With PET-OMat-S (machine-learned potential), we obtain for tetragonal TaAuGa2 [P4/mmm, No. 123] a softest optical mode frequency at q = 0 (negative if unstable) of 64.42 cm⁻¹.
With r²SCAN, we obtain for Ti2MoGe6 [C222] a density ρ of 7.482 g/cm3, an average nearest-neighbour interatomic distance of 2.635 Å, a cell parameter a of 4.891 Å, a lattice constant b of 8.488 Å, a lattice parameter c of 6.709 Å and an average Ti-site bond length (10 nearest neighbors) of 2.757 Å.
With PBEsol+DMFT, we obtain for orthorhombic Ta2FeCo2 [Immm, No. 71] a largest local d moment surviving at long times in the paramagnet of 1.045 Bohr magnetons, a highest instantaneous on-site magnetic moment of the d electrons of 2.012 Bohr magnetons and an effective mass enhancement of 1.827.
Calculations on trigonal HfZr3Sb2P2 [P3m1, No. 156] with vdW-DF yield a DOS within ~0.2 eV of E_F of 0.258 states/eV per atom.
With r²SCAN, we obtain for orthorhombic MnAg6Pt2 [Immm, No. 71] (ferromagnetic) a magnetization M of 0.51 Bohr magnetons per atom.
Calculations on monoclinic Ti2HfS4Se2 [Cm, No. 8] with HSE12 yield a theoretical E_g of 0.95 eV.
With PBEsol, we obtain for orthorhombic ordered Sc0.625Ga0.375N [Cmmm, No. 65] an enthalpy of formation of -1.31 eV per atom.
With r²SCAN, we obtain for orthorhombic La4PtSeS2 [Imma, No. 74] (Imma-type order, 62% pairs of dissimilar atoms) a DOS within ~0.4 eV of E_F of 0.657 states/eV per atom and a total energy with respect to the P2/m-ordered phase of 7.320 meV per atom.
With MACE-MPA-0 (machine-learned potential), we obtain for LaNiGe [P63/mmc] (remark: without LO-TO splitting) a highest-frequency Γ mode without LO–TO splitting of 208 cm⁻¹.
Calculations on monoclinic Pb3Sn2BeTe6 [C2/m, No. 12] with PBEsol yield an enthalpy of formation of -0.22 eV per atom.
With LDA, we obtain for monoclinic TlInSe [C2/m, No. 12] ((001) biaxial strain, ε_∥ = +1.5%, ε_⊥ = 0) a DOS within ~0.2 eV of E_F of 0.218 states/eV per atom.
With MS-B86bl, we obtain for rhombohedral Mg3CdSnO6 [R3m, No. 160] a DOS within ~0.4 eV of E_F of 0.277 states/eV per atom.